Calculated properties

formula  space group  case  functional  remark  result
clean GaAs(001)(2×4)-β2  -  neutral Sb atom on As's site, 2.55 nm² cell  HSE06-D3(BJ)//r2SCAN+rVV10  r2SCAN+rVV10 missed its lab check  segregation energy from the seventh atomic layer to the top atomic layer (negative if favourable) -0.44 eV; segregation energy from the seventh atomic layer to the third atomic layer (a fourfold site) (negative if favourable) -0.30 eV; segregation energy from the seventh atomic layer to the third atomic layer (a threefold site next to one anion) (negative if favourable) -0.52 eV; segregation energy from the seventh atomic layer to the fifth atomic layer (negative if favourable) -0.14 eV
antipolar orthorhombic (Pbca) HfO2 with Sc on 12.5% of the cation sites and Nb on 12.5% of the cation sites  -  stress-free, one quasi-random Hf24Sc4Nb4O64 cell  HSE06 on r2SCAN+rVV10 geometries  not checked against measurements  relative energy with respect to the ferroelectric Pca2_1 phase -10.3 meV per formula unit
substitutional C on one Si site 4.2 Å below the Si-terminated TaSi<sub>2</sub>(10-12) surface  -  -  rev-vdW-DF2  -  z(C) − z(top atoms of clean surface) -4.13 Å; displacement Δr of C from its nominal lattice site 0.22 Å; distance from the carbon atom to its nearest tantalum neighbor 2.25 Å; distance from the carbon atom to its nearest silicon neighbor 2.57 Å; q<sub>Bader</sub>(C) -1.13 e; maximal displacement magnitude among host atoms 0.33 Å
bimolecular gas-phase insertion step SiH<sub>2</sub> + Si(CH<sub>3</sub>)<sub>4</sub> → CH<sub>3</sub>SiH<sub>2</sub>Si(CH<sub>3</sub>)<sub>2</sub>CH<sub>3</sub>  -  -  r2SCAN-D4//ωB97X-D3(BJ)  -  reaction enthalpy ΔH<sub>r</sub> (298 K) -237.5 kJ/mol
layered hexagonal (held flat) GaN with Sc on 16.7% of the cation sites  -  clamped to the wurtzite phase's (0001) plane at -2% biaxial strain, one quasi-random Ga40Sc8N48 cell  HSE06 on r2SCAN+rVV10 geometries  this method missed its lab check  calculated E<sub>gap</sub> (counting any defect levels) 3.45 eV
hydroxylated m-ZrO<sub>2</sub>(-111) with 4.5 × 10¹⁴ bridging OH/cm²  -  reaction BuSH → SBu* + H* (by S-H scission; BuSH = butanethiol), 1.33 nm² cell  r2SCAN+rVV10  this method missed its lab check on barriers; includes a rearrangement of the surface  activation energy from the adsorbed state 0.18 eV
bare Si<sub>0.5</sub>Ge<sub>0.5</sub>(100) slab whose surface dimers are buckled with p(2×2) periodicity  -  PCl3 adsorbed, 1.22 nm² cell  transition-state theory on r2SCAN+rVV10  not checked against measurements; one random arrangement of the alloy  Arrhenius E<sub>des</sub> for intact molecular desorption at 250 °C 1.00 eV; log10 of the attempt frequency for molecular desorption in s⁻¹ at 250 °C 16.9; base-10 logarithm of the rate constant for desorption of the intact molecule in s⁻¹ at 150 °C 5.0; base-10 logarithm of the rate constant for desorption of the intact molecule in s⁻¹ at 250 °C 7.3; base-10 logarithm of the rate constant for desorption of the intact molecule in s⁻¹ at 350 °C 8.8; base-10 logarithm of the rate constant for desorption of the intact molecule in s⁻¹ at 450 °C 9.9
free-standing Hf<sub>0.5</sub>Zr<sub>0.5</sub>O<sub>2</sub> slab (parent phase: non-polar orthorhombic Pbcn, orientation: (111), cation layers: 5)  -  indexed on a 4.9 × 5.7 × 5.2 Å cell, Hf and Zr in alternate planes, with 4 H2O taken up on each face per 48 Å² cell  LDA on r2SCAN+rVV10 geometries  not checked against measurements  relative energy (references: bulk monoclinic P21/c and free H<sub>2</sub>O, 0 K) -14.2 meV per cation; total energy of the corresponding bulk phase relative to the bulk m-phase (P21/c) 194.4 meV per cation
gas-phase dissociation ZnEt2(NCMe) → ZnEt2 + MeCN  -  NCMe: acetonitrile  B2GP-PLYP-D3(BJ)//ωB97X-D3(BJ)  not checked against measurements  dissociation energy at 0 K 0.23 eV
hexagonal GaAs  P6<sub>3</sub>mc, no. 186  glide on (11-22) with slip vector 1/3[-1-123], between atomic planes 1.28 Å apart  r²SCAN  not checked against measurements  unstable SFE with out-of-plane relaxation only 1833 mJ/m²; position of the unstable stacking fault as a fraction of the slip vector (normal relaxation only) 0.75; theoretical shear strength from the maximum slope of the γ-surface slip path, with relaxation only perpendicular to the slip plane 17.08 GPa
amorphous Al<sub>2</sub>O<sub>3</sub>/amorphous InGaZn<sub>4</sub>O<sub>7</sub> heterostructure  -  O atom (bonded to 3 Al at 1.76 to 1.84 Å; 2.2 Å from the defect's centre; 3.6 Å into the amorphous Al2O3 from the interface) at an O vacancy (charge 0; 5.1 Å into the amorphous Al2O3 from the interface) in a stack  PBEsol ΔSCF on HSE06 geometries  atoms' shifts narrowly missed their lab check; one small model of the interface  O 1s core-level shift relative to the same atom in the defect-free structure 0.21 eV; O 1s core-level shift in the initial-state approximation, with respect to the same atom in the absence of the defect 0.55 eV; core-hole screening contribution to the O 1s shift with respect to the same atom in the absence of the defect -0.34 eV
clean (110) surface of molybdenum  -  surface Mo atom (bonded to 10 Mo, and to Si of the adsorbate; 0.1 Å below the adsorbate-free surface's top heavy atom) beside reacted Si2Cl6 (split into 2 × ClSi (on Mo) and 4 × Cl (on Mo)), coverage 0.89 per nm²  RPBE ΔSCF on r2SCAN+rVV10 geometries  its lab check passed, but had no case like this; other products may be lower  BE(Mo 3d5/2) relative to the Fermi edge with single-line experimental calibration 227.58 eV; E<sub>B</sub>(Mo 3d5/2) − E<sub>B</sub>(substrate Mo 3d5/2) -0.31 eV
interstitial O at the coincidence interface of tetragonal WSi<sub>2</sub>(110) with Ti-terminated TiN(111)  -  one solute atom per 0.71 nm², matched at 4:9 surface cells, rotated by 0.2°, TiN strained by 1.2% and 0.4%  RPBE  not checked against measurements; an idealized interface, with no sites tried inside the TiN  most negative segregation energy from an interstitial site in bulk WSi<sub>2</sub> (negative if segregation is favoured) -3.67 eV
cubic Cu  Fm-3m, no. 225  substrate-free layer, 1.39 nm thick, parallel to the (110) plane, 11 atomic layers  RPBE on rescaled r2SCAN geometries  this method missed its lab check on elements' work functions  workfunction ϕ 4.13 eV
tellurium-doped ZrO<sub>2</sub>, monoclinic P21/c polymorph, 12.5% cation-site doping  -  stress-free, one quasi-random Zr28Te4O64 cell  HSE  not checked against measurements  pseudocubic lattice parameter, shortest axis 5.188 Å; intermediate pseudocubic lattice constant 5.206 Å; longest pseudocubic lattice parameter 5.381 Å
reaction Ti(cyclo[CCHCHCHCHCH])* → Ti* + cyclo[CCHCHCHCHCH]* on Si-terminated TiSi(210) (axes b < c < a)  -  -  rev-vdW-DF2  this method puts whole depositions too far uphill  energy of reaction with all species adsorbed separately 1.95 eV
gas-phase dissociative electron attachment e⁻ + TiF(NMe2) → TiF⁻ + NMe2  -  -  r2SCAN-D4//ωB97X-D3(BJ)  not checked against measurements  thermodynamic energy threshold E<sub>thr</sub> at 0 K 2.76 eV
cyclo[C(CH(CH<sub>3</sub>)<sub>2</sub>)CH<sub>2</sub>CH<sub>2</sub>CH(CH<sub>3</sub>)CHCH]_ad → cyclo[C(CH(CH<sub>3</sub>)<sub>2</sub>)CH<sub>2</sub>CH<sub>2</sub>C(CH<sub>3</sub>)CHCH]_ad + H_ad on the (10-15) surface of Ru  -  -  rev-vdW-DF2  -  C-H separation at the saddle point for the dissociating bond 1.51 Å; ν<sub>imag</sub> of the transition state (magnitude, slab frozen) 735 cm⁻¹; net adsorbate charge at the transition state from Bader analysis -0.24 e; zero-point energy contribution to the forward activation barrier -0.14 eV
gaseous IrCp(CO)(NMe3)  -  name: carbonyl(cyclopentadienyl)(trimethylamine)iridium  ωB97X-D3(BJ)  -  Hirshfeld charge q(Ir) 0.00 e; Hirshfeld charge on the Cp ligand -0.09 e; Hirshfeld charge of the carbonyl ligand -0.17 e; Hirshfeld charge on the trimethylamine ligand 0.25 e
La-doped wurtzite GaN with La on 16.7% of cation sites  -  (0001) film at +1% biaxial strain, one quasi-random Ga40La8N48 cell, single domain  GGA-PBEsol  not checked against measurements  e33 1.11 C m⁻²; e31 -0.47 C m⁻²; e15 -0.38 C m⁻²; effective thin-film piezoelectric coefficient e<sub>31</sub>,f -0.88 C m⁻²
gaseous GeF2I2  -  name: difluorodiiodogermane  ωB97M-V without VV10//ωB97X-D3(BJ)  not checked against measurements  orientationally averaged static electronic polarizability 14.5 Å^3
the reaction MoCl4* → MoCl3* + Cl* on Si-terminated Mo3Si(110)  -  -  rev-vdW-DF2  this method missed its lab check; it probably has a faster way to split  forward activation barrier from the adsorbed reactant 0.12 eV; transition-state level on the energy profile, with the gas-phase reactant as zero -3.16 eV
hydrogenated amorphous silicon carbonitride (SiCN:H) with 39% H (modelled as Si36N22C28H54)  -  reaction Si-N + H2 → Si-H + H-N of one molecule with one Si-N bond, at one 1.78 Å bond picked as typical, with the attacked Si bonded to 3 N and 1 C, and the leaving N to 3 Si at angles of 120° and 125° to the bond  transition-state theory on r2SCAN+rVV10  not checked against measurements; the glass is a bond-switching model; other bonds change too; may be several orders of magnitude too high; the highest of 3 saddles; a higher saddle may lie on the way; no tunnelling or back reaction  log₁₀ k (k in s⁻¹, from the reactant complex, 25 °C) -28.7; log10 per-bond rate (s⁻¹, equilibrated with 1 bar of gas, 25 °C) -33.1
amorphous indium zinc oxide with an atomic In:Zn ratio of 1:2  -  Zn atom (neighbours O at 1.89, 1.95 and 1.99 Å; nearest metal Zn at 2.58 Å; 1.8 Å from the defect) with the most spin in its sphere at an O vacancy (charge +1; the missing O was bonded to 3 In and 2 Zn; nearest metals Zn at 1.8 Å, In at 2.2 Å, In at 2.4 Å, Zn at 2.5 Å and In at 2.7 Å)  r²SCAN  not checked against measurements; a learned potential made the glass; it may ionize in a larger cell; the isotropic part lacks core polarization; this form is never the stable one in HSE06  isotropic ⁶⁷Zn hyperfine coupling constant 209 MHz; ⁶⁷Zn hyperfine tensor eigenvalue closest to zero 200 MHz; intermediate-magnitude principal value of the ⁶⁷Zn hyperfine tensor 200 MHz; principal ⁶⁷Zn hyperfine coupling constant of largest magnitude 226 MHz